Calculated properties

compound; space group; functional; remark; result
Pb2Ge3C; Cm; DFT (r2SCAN); -; "crystallographic density D_x 7.428 g/cm^3; avg. NN distance r_NN 2.269 Å; lattice constant a 13.43 Å; unit cell dimension b 4.049 Å; lattice parameter c 5.846 Å; ∠(a, c) of the conventional cell 115.0 °"
Nb11Cu; Immm; DFT (r2SCAN); -; "crystallographic density D_x 8.566 g/cm^3; avg. NN distance r_NN 2.804 Å; lattice constant a 4.660 Å; unit cell dimension b 6.557 Å; lattice parameter c 13.77 Å; average nearest-neighbor distance at the 8-coordinate Cu site 2.837 Å"
TiCuRhGa; F-43m; DFT (r2SCAN); -; "crystallographic density D_x 8.549 g/cm^3; avg. NN distance r_NN 2.617 Å; lattice constant a 6.043 Å; average nearest-neighbor distance at the 12-coordinate Cu site 2.752 Å"
Y2HfTiN2O4; C2; DFT (r2SCAN); -; "crystallographic density D_x 6.699 g/cm^3; avg. NN distance r_NN 2.058 Å; lattice constant a 9.563 Å; unit cell dimension b 5.635 Å; lattice parameter c 5.560 Å; ∠(a, c) of the conventional cell 124.8 °"
Na3LiH4S4; P1; DFT (PBEsol); -; "crystallographic density D_x 1.450 g/cm^3; avg. NN distance r_NN 1.805 Å; lattice constant a 5.823 Å; mean radius of the first coordination shell around the sulfur site 1.361 Å"
V5Ir; Cmmm; DFT (r2SCAN); -; "crystallographic density D_x 9.366 g/cm^3; avg. NN distance r_NN 2.565 Å; lattice constant a 4.209 Å; unit cell dimension b 8.964 Å; lattice parameter c 4.200 Å; average nearest-neighbor distance at the 8-coordinate Ir site 2.585 Å"
MgCrO2; P4/mmm; DFT (r2SCAN); not the ground state; "crystallographic density D_x 4.531 g/cm^3; avg. NN distance r_NN 2.133 Å; lattice constant a 3.050 Å; lattice parameter c 4.265 Å; average nearest-neighbor distance at the 6-coordinate Cr site 2.149 Å"
KCoTe2; R3m; DFT (r2SCAN); -; "crystallographic density D_x 5.531 g/cm^3; avg. NN distance r_NN 2.834 Å; lattice constant a 3.943 Å; lattice parameter c 23.63 Å; average nearest-neighbor distance at the 3-coordinate Te site 2.615 Å"
In3AlAs2Bi2; Fmm2; DFT (r2SCAN); -; "crystallographic density D_x 6.173 g/cm^3; avg. NN distance r_NN 2.634 Å; lattice constant a 8.885 Å; unit cell dimension b 8.957 Å; lattice parameter c 12.70 Å; average nearest-neighbor distance at the 4-coordinate Bi site 2.831 Å"
Al4Si4AsP3; Cm; DFT (r2SCAN); -; "crystallographic density D_x 2.570 g/cm^3; avg. NN distance r_NN 2.348 Å; lattice constant a 20.32 Å; unit cell dimension b 3.887 Å; lattice parameter c 6.727 Å; ∠(a, c) of the conventional cell 109.3 °"
Ni2CuAl; I4/mmm; DFT (r2SCAN); -; "crystallographic density D_x 7.673 g/cm^3; avg. NN distance r_NN 2.468 Å; lattice constant a 3.734 Å; lattice parameter c 6.456 Å; shortest Ni–X distance (X any atom) 2.468 Å"
Ta2ZrSi6; C222; DFT (r2SCAN); -; "crystallographic density D_x 7.622 g/cm^3; avg. NN distance r_NN 2.590 Å; lattice constant a 4.866 Å; unit cell dimension b 8.354 Å; lattice parameter c 6.664 Å; average nearest-neighbor distance at the 10-coordinate Zr site 2.747 Å"
NaKSe; R-3m; hybrid DFT (HSE06); -; "crystallographic density D_x 2.234 g/cm^3; avg. NN distance r_NN 3.132 Å; lattice constant a 5.245 Å; lattice parameter c 26.41 Å; mean radius of the first coordination shell around the potassium site 3.098 Å"
RbHgF; P4/nmm; DFT (r2SCAN); -; "crystallographic density D_x 6.350 g/cm^3; avg. NN distance r_NN 2.838 Å; lattice constant a 3.922 Å; lattice parameter c 10.37 Å; average nearest-neighbor distance at the 5-coordinate Rb site 2.774 Å"
Ir2Si3Ge; Pm; DFT (r2SCAN); -; "crystallographic density D_x 9.391 g/cm^3; avg. NN distance r_NN 2.407 Å; lattice constant a 5.743 Å; unit cell dimension b 2.843 Å; lattice parameter c 5.863 Å; ∠(a, c) of the conventional cell 91.04 °"
In3B3As2Sb4; P3m1; DFT (r2SCAN); -; "crystallographic density D_x 5.965 g/cm^3; avg. NN distance r_NN 2.495 Å; lattice constant a 3.568 Å; lattice parameter c 25.59 Å; average nearest-neighbor distance at the 4-coordinate B site 2.200 Å"
Ta2MnVPt4; Cmmm; DFT (r2SCAN); -; "crystallographic density D_x 17.06 g/cm^3; avg. NN distance r_NN 2.754 Å; lattice constant a 5.525 Å; unit cell dimension b 7.968 Å; lattice parameter c 5.521 Å; average distance d_avg from Mn to the 12 nearest atoms 2.782 Å"
LaZn5P; P4/mmm; DFT (r2SCAN); -; "crystallographic density D_x 5.887 g/cm^3; avg. NN distance r_NN 2.707 Å; lattice constant a 4.150 Å; lattice parameter c 8.135 Å; mean radius of the first coordination shell around the zinc site 3.034 Å"
Ca2Pd3Au; R-3m; DFT (r2SCAN); -; "crystallographic density D_x 8.527 g/cm^3; avg. NN distance r_NN 2.890 Å; lattice constant a 5.490 Å; lattice parameter c 13.35 Å; average nearest-neighbor distance at the 6-coordinate Au site 2.731 Å"
MgCo; P4/mmm; DFT (r2SCAN); -; "crystallographic density D_x 4.795 g/cm^3; avg. NN distance r_NN 2.699 Å; lattice constant a 2.808 Å; lattice parameter c 3.656 Å; average nearest-neighbor distance at the 14-coordinate Co site 2.867 Å"
MgNiZn; Imma; DFT (r2SCAN); -; "crystallographic density D_x 5.806 g/cm^3; avg. NN distance r_NN 2.564 Å; lattice constant a 4.920 Å; unit cell dimension b 5.084 Å; lattice parameter c 6.786 Å; average nearest-neighbor distance at the 12-coordinate Ni site 2.677 Å"
TbY2Si6; R-3m; DFT (PBEsol); not the ground state; "crystallographic density D_x 5.066 g/cm^3; avg. NN distance r_NN 2.569 Å; lattice constant a 7.015 Å; lattice parameter c 11.66 Å; average nearest-neighbor distance at the 12-coordinate Tb site 3.039 Å"
Hf3Zn2Ga; P-3m1; DFT (r2SCAN); -; "crystallographic density D_x 11.44 g/cm^3; avg. NN distance r_NN 2.809 Å; lattice constant a 4.655 Å; lattice parameter c 5.693 Å; mean radius of the first coordination shell around the hafnium site 2.994 Å"
Sr2YLuAg2Se6; Cm; DFT (r2SCAN); -; "crystallographic density D_x 6.030 g/cm^3; avg. NN distance r_NN 2.805 Å; lattice constant a 18.01 Å; unit cell dimension b 4.105 Å; lattice parameter c 8.636 Å; ∠(a, c) of the conventional cell 103.2 °"
HfNbSe2Te2; P-3m1; r2SCAN+rVV10; -; "crystallographic density D_x 7.229 g/cm^3; avg. NN distance r_NN 2.734 Å; lattice constant a 3.720 Å; lattice parameter c 13.12 Å; average nearest-neighbor distance at the 6-coordinate Nb site 2.805 Å"
SrCo2P2; P3221; DFT (r2SCAN); -; "crystallographic density D_x 5.518 g/cm^3; avg. NN distance r_NN 2.333 Å; lattice constant a 6.447 Å; lattice parameter c 6.708 Å; average nearest-neighbor distance at the 4-coordinate Co site 2.222 Å"
Y2AlC; R-3m; DFT (r2SCAN); -; "crystallographic density D_x 4.108 g/cm^3; avg. NN distance r_NN 2.684 Å; lattice constant a 3.578 Å; lattice parameter c 23.72 Å; average nearest-neighbor distance at the 12-coordinate Al site 3.445 Å"
Sn2Si2Ge; Cm; DFT (r2SCAN); -; "crystallographic density D_x 4.678 g/cm^3; avg. NN distance r_NN 2.472 Å; lattice constant a 21.60 Å; unit cell dimension b 4.200 Å; lattice parameter c 5.956 Å; ∠(a, c) of the conventional cell 105.8 °"
Zn3Cu; Pmmm; DFT (r2SCAN); -; "crystallographic density D_x 8.164 g/cm^3; avg. NN distance r_NN 2.601 Å; lattice constant a 2.784 Å; unit cell dimension b 3.520 Å; lattice parameter c 5.390 Å; average nearest-neighbor distance at the 12-coordinate Zn site 2.665 Å"
IrCoCuAl; F-43m; DFT (r2SCAN); -; "crystallographic density D_x 11.26 g/cm^3; avg. NN distance r_NN 2.539 Å; lattice constant a 5.864 Å; average nearest-neighbor distance at the 8-coordinate Co site 2.539 Å"
Cs4SeS5; Cm; DFT (r2SCAN); -; "crystallographic density D_x 3.604 g/cm^3; avg. NN distance r_NN 2.691 Å; lattice constant a 11.18 Å; unit cell dimension b 7.742 Å; lattice parameter c 8.209 Å; ∠(a, c) of the conventional cell 90.59 °"
TaWNb8; P-1; DFT (PBEsol); -; "crystallographic density D_x 10.62 g/cm^3; avg. NN distance r_NN 2.788 Å; lattice constant a 5.395 Å; unit cell dimension b 5.410 Å; lattice parameter c 7.161 Å; average distance d_avg from W to the 8 nearest atoms 2.794 Å"